compound, symmetry, case, method, remark, theoretical bandgap [eV]
Li₃UO₄ (lithium uranium oxide), "I4/mmm, no. 139", "(100) surface, film thickness 8.9 Å", HSE06, doubtful: the result may owe much to the strain of another method's geometry, 2.02
IrSSb(100), "Pca2₁, no. 29", film thickness 12.1 Å, HISS, -, 1.12
Mo4Cr, I4/m, -, HISS, -, 0.00
C₂CsGaO₆, "P1̄, no. 2", -, HSE06, -, 5.78
Na₄InBr₅ (sodium indium bromide), -, "slab model of the (100) surface, film thickness ~14 Å, {310}-oriented with respect to the parent cubic axes", PBEsol, -, 2.12
ScSe2, C2/m, "(001) surface, 20.9 Å film", BLYP, -, 0.53
ordered Ga₀.₂Al₀.₈As₀.₈Sb₀.₂, "I4̄m2, no. 119", -, HSE06, -, 1.64
intermetallic Mg₃Y₂Au₄(101̄0), "P3̄m1, no. 164", film thickness 8.2 Å, r2SCAN, -, 0.00
intermetallic Pt₃Ni, -, "slab model of the (100) surface, about 8 Å thick, with cobalt in place of the outermost nickel", WC, -, 0.00
AsSe2, C2/m, "sheet, 5 layers", HSE12s, -, 1.17
BaScTe₃ (barium scandium telluride), "C2/m, no. 12", "(001) surface, film thickness 8.1 Å", HSE06, -, 0.81
intermetallic HfPdCu, "I4mm, no. 107", -, PBEsol, -, 0.00